First-principles data

In4S5Se (C2) (at 2 GPa) was studied in GGA-PBE, where its unit-cell edge length a equals 11.56 Å, its lattice parameter b equals 6.642 Å, its cell length c equals 7.126 Å, its crystal density equals 5.093 g cm⁻³, its mean nearest-neighbour distance equals 2.570 Å and its shortest S–X distance (X in the first shell) equals 2.549 Å.

Zr3TiN2 (Pm) (+2.4% biaxial strain in the (010) plane, other dimensions held) was studied in GGA-PBEsol, where its DOS within ~0.4 eV of EF equals 0.551 states/eV per atom, its energy relative to the unstrained structure equals 22.11 meV/atom and its half-trace of the in-plane stress tensor (compression negative) equals 9.534 GPa.